Computed values

- reaction Al(CH3CH(CH2)CH3)2* + Ti(N(CH3)2)2Cl2* → Al(CH3CH(CH2)CH3)2Cl* + Ti(N(CH3)2)2Cl* on Al-terminated γ-TiAl(110): harmonic transition-state theory on RPBE//rev-vdW-DF2 base-10 logarithm of the per-site forward rate constant in s⁻¹ at 200 °C and unit coverages 6.4, base-10 logarithm of the per-site forward rate constant in s⁻¹ at 300 °C and unit coverages 7.6, base-10 logarithm of the per-site forward rate constant in s⁻¹ at 400 °C and unit coverages 8.5, log10 of the site-normalized backward rate constant in s⁻¹ at unit coverages, 300 °C 5.5
- Ta(NH3)Cp(CO)2 adsorbed on N-terminated ε-TaN(10-11): RPBE//rev-vdW-DF2 (remark: the same calculation in rev-vdW-DF2 missed its lab check; a bond is so stretched that an adsorbate may be little more than its pieces; a pose with a barely broken bond is lower; some starts fell apart, so it may be short-lived) formation energy relative to Ta(s), CH₄(g), H₂O(g), NH₃(g) and H₂(g) 7.41 eV
- Cu(100) under 1.5% of biaxial compression: RPBE vacuum work function 4.32 eV
- nickel disilicide (NiSi₂) [Fm3̄m], freestanding 0.62-nm-thick (111)-oriented thin film, 6 atomic planes, both surfaces ending in Si 0.78 Å above the adjacent Ni plane as cut, ordered Cl overlayer adsorbed on the upper surface at a coverage of 8 atoms nm⁻²: PBEsol on rescaled r2SCAN geometries (remark: this method missed its lab check on elements' work functions) mean work function φ (upper and lower surfaces) 5.50 eV
- two-atom system of uncharged Nb and Hg in free space, lowest electronic state found, relative to the separated-atom limit: scalar-relativistic Hartree-Fock (remark: not checked against measurements) V(r = 2.4 Å) 1.547 eV, V(r = 2.6 Å) 0.727 eV, V(r = 2.8 Å) 0.326 eV
- Ge(100)-(2×1)-H with singly H-terminated dimer atoms, reaction Ge-H* + Hf(NEtMe)4 → Ge-Hf(NEtMe)3* + HNEtMe (ligand exchange on a hydrogen-ended surface), 1.28 nm² surface cell: rev-vdW-DF2//r2SCAN+rVV10 (remark: not checked against measurements) E_ads of the unreacted molecule (negative = bound) -0.76 eV, reaction energy ΔE, separated reactants → separated products -0.51 eV, reaction energy to the adsorbed product state, referenced to the separated reactants, before desorption -0.86 eV, desorption energy of the gas-phase product 0.35 eV
- elementary step Mo(cyclo[CCHCHCHCH])(CO)₂(NO)(ads) → Mo(CO)₂(NO)(ads) + cyclo[CCHCHCHCH](ads) on the Mo(321) surface: harmonic transition-state theory on rev-vdW-DF2 (remark: this method missed its lab check on barriers; the path may rise further; the barrier may be far too high, as the path may not begin at the reactant's lowest pose; only an estimate, as no saddle converged) log10(kf/s⁻¹) at 200 °C -6.1, log10(kf/s⁻¹) at 300 °C -2.4, log10(kf/s⁻¹) at 400 °C 0.2, log10 of the site-normalized backward rate constant in s⁻¹ at unit coverages, 300 °C -6.9
- β-Si3N4(0001) with 6.0 NH2 and 6.0 NH per nm², Si atom (in C5H13O2Si; bonded to 2 O and C, and to N of the surface) of the adsorbed product of the step N-H* + Si(nPr)(OMe)3 → N-Si(nPr)(OMe)2* + MeOH, coverage 0.67 per nm²: r2SCAN+rVV10 (remark: the product may have lower forms) min. Si-O bond distance 1.64 Å, Si-O bond length (max) 1.66 Å, internuclear distance of the silicon-carbon bond 1.86 Å, adsorbate–surface Si–N bond length 1.70 Å, vertical position with respect to the top non-H surface atom prior to adsorption 1.7 Å
- α-alumina, Znᵢ, charge +2, defect conc. 1E20 cm-3, w/o free-carrier scattering: HSE06 (partly with r2SCAN force constants) + T-matrix and Boltzmann transport (remark: the same calculation in r2SCAN missed its lab check on dopants that give free carriers; the defect's scattering is probably a little low) average rate of phonon scattering by defects at 2 THz 1.6 ns⁻¹, average rate of phonon scattering by defects at 3 THz 9.7 ns⁻¹, average rate of phonon scattering by defects at 4 THz 92 ns⁻¹, average rate of phonon scattering by defects at 6 THz 180 ns⁻¹, average rate of phonon scattering by defects at 8 THz 200 ns⁻¹, average rate of phonon scattering by defects at 12 THz 190 ns⁻¹
- oxygen interstitial defect in amorphous In-Ga-Zn oxide of metal composition In:Ga:Zn = 1:1:2, relative to (1/2)O₂ with EF at the CB minimum, site whose relaxed q = 0 state is a peroxy group, bonds in Å: first O to Ga 1.96 and Zn 2.06, second O to Ga 1.88 and Zn 1.93: r²SCAN (remark: a learned potential made the glass; not checked against measurements, and a related check on crystals missed; a single hole may be bound too weakly; one site in one model) ΔEf (charge -1) -0.66 eV
- bare Rh(111) slab, C atom (in CO; bonded to O, and to 3 Rh of the surface) of the adsorbed product of the step Ru(dmbd)(CO)3 → Ru(dmbd)(CO)2* + CO* (dmbd = 2,3-dimethylbutadiene), coverage = 1.01/nm2: r2SCAN on r2SCAN+rVV10 geometries (remark: the product may have lower forms) Bader charge on C in the ground state 0.75 e, atoms-in-molecules (AIM) charge on C with the core vacancy present and its charge counted 0.04 e, ΔN_Bader of the adsorbate (core-hole state minus ground state, overestimates charge transfer) 1.17
- InGaZnO₄ quenched into the amorphous state at 270 K ps⁻¹, O atom (neighbours Ga at 1.82 Å (which has 4 O), In at 2.02 Å (5 O), Zn at 2.05 Å (4 O); 2.55 Å from the defect) at interstitial H (charge -1; as H on metal; nearest metals Zn at 1.7 Å, In at 2.0 Å, Zn at 2.1 Å, Ga at 2.7 Å and Ga at 3.4 Å): r²SCAN (remark: such values missed their lab check; a learned potential made the glass; usually not the lowest form at this charge) NQCC C_Q for ¹⁷O 5.78 MHz, quadrupolar asymmetry parameter ηQ 0.24
- two-atom system of uncharged Sc and Sn in free space, minimum-energy electronic state among those found: scalar-relativistic r2SCAN HOMO energy at 1.2 Å -3.97 eV, HOMO energy at 1.3 Å -3.73 eV, HOMO energy at 1.4 Å -3.10 eV, HOMO energy at 1.5 Å -3.88 eV, HOMO energy at 1.6 Å -3.89 eV, HOMO energy at 1.8 Å -3.98 eV
- Co(0001) surface alloy with 25 at.% Cr in the outermost layer: RPBE (remark: the added element's arrangement is assumed) surface d-band centre of Co, referenced to the Fermi energy -1.42 eV, surface d-band centre of Cr, referenced to the Fermi energy -0.15 eV
- Al on Zn's site with added H near the interface of amorphous Al2O3 on amorphous InGaZn4O7, 0.1 Å into the amorphous InGaZn4O7 from interface 1: HSE (remark: one site in one model; one charge is only metastable; the glass itself may hold the carrier; the passivant doesn't stay bonded at the defect; its depth differs with its charge; this method missed its lab check) trap energy ET − EV for the +2/0 transition, with respect to the a-InGaZn₄O₇ valence band 3.24 eV
- two-atom system of uncharged Fe and Co in free space, head-on approach along the lowest potential curve found, at the stated c.m. energy: scalar-relativistic MP2 (remark: not checked against measurements; less sure, as one determinant describes the pair poorly) minimum interatomic separation R_min in a collision at 1 eV 1.653 Å, minimum interatomic separation R_min in a collision at 300 eV 0.707 Å